First-principles data

crystal & space group & system & method & remark & result \\
\hline
KH₂C₁₀O₈S₄ & #2 & - & r2SCAN & without LO-TO splitting & highest zone-center phonon 1765 cm⁻¹ \\
Cu2MoO4 & Fd-3m & - & HSE06 + SOC & - & undoped carriers of each sign (900 K) 8.9e+15 per cm³ \\
Bi2MgZrO6 & R3 & at 300 K & r2SCAN & - & cubic forces at classical thermal displacements percent of harmonic 15; four phonon percent of heat carrying phonons scattering 17; tunnelling percent of conductivity 20 \\
W₄VSe₁₀ & #160 & 300 K & r2SCAN+rVV10 & - & lattice thermal conductivity 37 W/(m K); isotopically pure lattice thermal conductivity 40 W/(m K); lattice thermal conductivity in 100 nm grains 14 W/(m K); lattice thermal diffusivity 20 mm²/s; isochoric heat capacity 1.86 MJ/(m³ K); heat capacity weighted anharmonic linewidth percent of frequency 0.34 \\
Cr2S3 & P21/m & at 600 K & r2SCAN & - & lattice thermal conductivity (a) 4.0 W/(m K); lattice thermal conductivity (b) 9.3 W/(m K); lattice thermal conductivity (c) 4.0 W/(m K) \\
Cu₃PS₄ (copper thiophosphate) & #121 & - & r2SCAN & - & largest shear thickness coupling k2 0.5 %; largest clamped film e31f 0.16 C/m²; largest harvesting figure 0.3 GPa \\
InBi (indium bismuthide) & #129 & p-type transport & r2SCAN + SOC & The undoped crystal's own electrons and holes change the coefficient by 10 μV/K or more up to 10²⁰ per cm³ at 300 K, up to 10²¹ at 600 K and up to 10²¹ at 900 K, and the second set's often at heavier doping and lower temperature too. Those values hang on the overlap, and on giving electrons and holes the same relaxation time. r2SCAN can close a real gap. HSE06 gives these bands no gap & Seebeck coefficient at 600 K (doping 1e+18 per cm³) 40 μV/K; Seebeck coefficient at 600 K (doping 1e+19 per cm³) 41 μV/K; Seebeck coefficient at 600 K (doping 1e+20 per cm³) 47 μV/K; Seebeck coefficient at 600 K (doping 1e+21 per cm³) 46 μV/K \\
RbPbIO6 & P6322 & at 300 K & r2SCAN & - & frequency below which heat is carried (50%) 42 cm-1; frequency below which heat is carried (90%) 128 cm-1 \\